1. molybdenum carbide (Mo2C) (Pnnm), (100) slab, C termination above 2 Mo and, on the other side, 2 Mo termination above C: r2SCAN average surface energy of the two slab faces 3.32 J/m2, mean surface stress (f_xx + f_yy)/2 (tension positive) 0.4 N/m
2. Zr6C2O3N (C2/m), (001) slab, 3 Zr termination above C2N and, on the other side, 3 O termination above 3 Zr: r2SCAN average surface energy of the two slab faces 1.45 J/m2, mean surface stress (f_xx + f_yy)/2 (tension positive) 0.5 N/m
3. Li13Sn5 intermetallic (P-3m1), (10-11) slab, Sn termination above Li, Li, Li, Li, Sn, Li, Li and Sn and, on the other side, Li termination above Li, Li, Li, Sn, Li, Li and Sn: r2SCAN average surface energy of the two slab faces 0.77 J/m2, mean surface stress (f_xx + f_yy)/2 (tension positive) 0.2 N/m
4. YRh5 intermetallic (P6/mmm), (10-11) slab, a half-occupied layer of Rh termination above Rh and Rh and, on the other side, a half-occupied layer of Rh termination above YRh2: r2SCAN average surface energy of the two slab faces 1.99 J/m2, mean surface stress (f_xx + f_yy)/2 (tension positive) 1.8 N/m
5. LaTi2Al20 intermetallic (Fd-3m), (100) slab, 4 Al termination above Al and, on the other side, 2 Al termination above LaAl4: r2SCAN average surface energy of the two slab faces 1.29 J/m2, mean surface stress (f_xx + f_yy)/2 (tension positive) 2.1 N/m
6. Zr8C5N3 (R-3m), (0001) slab, a half-occupied layer of Zr termination above 4 C and, on the other side, a half-occupied layer of Zr termination above CN3: r2SCAN average surface energy of the two slab faces 3.59 J/m2, mean surface stress (f_xx + f_yy)/2 (tension positive) -0.2 N/m
7. magnesium cadmium zinc selenide (MgCdZn2Se4) (I-42m), (110) slab, Zn2Se2 termination above MgCdSe2 and, on the other side, MgCdSe2 termination above Zn2Se2: r2SCAN+rVV10 average surface energy of the two slab faces 0.54 J/m2, mean surface stress (f_xx + f_yy)/2 (tension positive) 0.4 N/m
8. CePt4In (F-43m), (111) surface, ending in 3 Pt over In and, on the other side, ending in Ce over Pt: r2SCAN average surface energy of the two slab faces 1.47 J/m2, mean surface stress (f_xx + f_yy)/2 (tension positive) 1.1 N/m
9. Gd2Cu2Cd intermetallic (P4/mbm), (110) slab, 2 Cd termination above Gd and, on the other side, Gd termination above Cu: r2SCAN average surface energy of the two slab faces 1.22 J/m2, mean surface stress (f_xx + f_yy)/2 (tension positive) 0.4 N/m
10. Ti13S24 (P-1), (110) surface, ending in 12 S over 12 Ti and, on the other side, ending in Ti over 12 S: r2SCAN average surface energy of the two slab faces 0.23 J/m2, mean surface stress (f_xx + f_yy)/2 (tension positive) -0.1 N/m
11. SbN2F5 (Immm), (011) surface, ending in N over N and, on the other side, ending in F over F and SbF: r2SCAN+rVV10 average surface energy of the two slab faces 0.085 J/m2, mean surface stress (f_xx + f_yy)/2 (tension positive) 0.0 N/m
12. Sr4CaO5 (I4/m), (110) surface, ending in SrO over CaO and, on the other side, ending in SrO over SrO: r2SCAN average surface energy of the two slab faces 0.95 J/m2, energy of occupied surface states above the valence band maximum 0.29 eV, unoccupied surface-state position below the conduction band edge 0.83 eV, mean surface stress (f_xx + f_yy)/2 (tension positive) 0.8 N/m